At the r²SCAN level, O at the Σ11 (113)[1-10] symmetric tilt grain boundary in bcc Mo (1 solute atom per 0.99 nm²) (remark: only its sign was checked against measurements) shows a Rice-Wang embrittlement energy per solute atom, signed negative for embrittlers and positive for cohesion enhancers, solute not redistributed after cleavage of -1.45 eV and a W_sep(segregated) − W_sep(clean), as-cleaved solute position of -0.24 J m⁻².
According to r²SCAN, Ag at the Σ3 (111)[1-10] symmetric tilt grain boundary in fcc Cu (one solute atom per 0.66 nm²) (remark: only its sign was checked against measurements) has a Rice-Wang ΔW_sep per solute, most favorable free-surface site on either side of the fracture (< 0 embrittling) of -0.58 eV and a ΔW_sep (solute at its lowest-energy fracture-surface site) of -0.14 J m⁻².